Computed values

At the DFT (PBEsol) level, the band of the antisymmetric deformation of CH3 bonded to Si (24 modes per cell) on α-cristobalite SiO₂(101) surface with 2.4 trimethylsiloxy and 2.4 OH groups per nm² (1.6 nm² supercell) (remark: not checked against measurements; one of several forms of this termination) shows an infrared intensity I_⊥ (per cell, field perpendicular to the surface plane) of 22 km/mol. According to rev-vdW-DF2, the band of the N-H stretch of weakly hydrogen-bonded NH bonded to Mo and Si (one mode per cell) at the reacting site after the step N-H* + MoO2Cl2 → N-MoO2Cl* + HCl on Si(100)-(2×1), with one NH2 and one H on each dimer, and every NH2 on the same side of the row (1.2 nm² cell) (remark: not checked against measurements; the product may have lower forms) has an infrared intensity I_⊥ (per cell, field perpendicular to the surface plane) of 8.7 km/mol.